Computed values

α-cristobalite SiO2(101) with 4.9 single silanols per nm², band of the Si-O stretch of OH bonded to Si (mixed with the motion of the slab's own bonds; bend of OH bonded to Si; the higher in wavenumber of 2 such; 6 modes per cell) at the reacting site after the step O-H* + MoOCl4 → O-MoOCl3* + HCl, 1.6 nm² cell; r²SCAN+rVV10 (remark: such values missed their lab check in r2SCAN+rVV10; the product may have lower forms); intensity-weighted mean harmonic frequency: 973 1/cm; harmonic wavenumber after deuteration (H → D): 954 1/cm